First-principles data

According to r²SCAN+rVV10, the band of the Si-O stretch of OH bonded to Si (mixed with the bend of OH bonded to Si; motion of the slab's own bonds; 4 modes per cell) at the reacting site before the step O-H* + RuCp2 → O-Ru(C5H5)* + CpH on α-cristobalite SiO2(101) with a single-silanol density of 4.9 nm⁻² (1.6 nm² surface cell) (remark: such values missed their lab check in r2SCAN+rVV10) has a mean harmonic wavenumber weighted by IR intensity of 915 cm^-1 and a harmonic frequency of the deuterated isotopologue (D replacing H) of 868 cm^-1.

According to r²SCAN+rVV10, the band of the twist of BH2 bonded to Ge and Si (one mode per cell) at the reacting site after the step BH3(g) → BH2* + H* (at the two atoms of one dimer (bare Si and bare Ge)) on (2×1) Si(001) with H termination everywhere else (2.4 nm² surface cell) (remark: the product may have lower forms) has an ω_harm of 692 cm^-1 and a harmonic frequency of the deuterated isotopologue (D replacing H) of 504 cm^-1.